DFT results

| Crystal | Space group | System | Method | Result | expt. |
|---|---|---|---|---|---|
| CrCl2 | Pnnm | - | r²SCAN | formation energy from the elements -1.40 eV/atom | formation enthalpy = -395.4 kJ/mol (orthorhombic, 298 K) |
| Ge4Te5 | P-3m1 | - | r²SCAN+D4 | magnetic moment 0.00 Bohr magnetons per atom | - |
| ZrN | R-3m | spin-orbit: if heavy | r²SCAN | logarithmic moment ω_log of the Eliashberg spectral function at the r2SCAN level, after any spin-orbit correction 32.5 meV; clean-limit λ_L (r2SCAN, SOC-corrected where applicable) 54 nm; clean-limit coherence length (r2SCAN, with any SOC correction) 68 nm; spread of the SC gap Δ(k) over the FS (r2SCAN, incl. any SOC correction) 39 %; product λ⟨ω²⟩ of EPC constant and mean square phonon frequency in r2SCAN, with any SOC correction 1049 meV² | - |
| KNa2PO4 | Pmn21 | - | r²SCAN | electronic contribution to the dielectric constant 2.25; frequency of the lowest-lying optic mode at the zone centre 64 cm⁻¹; highest phonon frequency at Γ with the non-analytical term correction 1089 cm⁻¹; mean infrared-active phonon frequency 158 cm⁻¹ | - |